Calculated properties

compound	symmetry	case	theory	remark	length of the most stretched Fe–Fe bond at 7.5% tensile strain [angstrom]	length of the most stretched Fe–Fe bond at 10% tensile strain [angstrom]	length of the most stretched Fe–Fe bond at 12.5% tensile strain [angstrom]	length of the most stretched Fe–Fe bond at 15% tensile strain [angstrom]	length of the most stretched Fe–Fe bond at 17.5% tensile strain [angstrom]	length of the most stretched Fe–Fe bond at 20% tensile strain [angstrom]
AlFe	Pm-3m	in tension along [100], other stresses relaxed	DFT-r2SCAN	a lower, probably false magnetic state was set aside; run without spin, though a magnetic state lies lower at the highest stress; past the first instability in r2SCAN	3.053	3.124	3.195	3.266	3.337	3.408